r²SCAN run on RbKBaYSe3I (space group P21/m) finished: K0 = 25 GPa
r2SCAN+rVV10 run on LiAl6Si (space group R-3m) finished: K0 = 56 GPa
r²SCAN run on WBe2 (space group P63/mmc) finished: K0 = 229 GPa
r²SCAN run on CuGaGeSiAs4 (space group I-4) finished: K0 = 77 GPa